Hf2CN4 in P-3m1, (11-20)-oriented surface, 5.3 Å film by r2SCAN -> E_vac − E_VBM 4.97 eV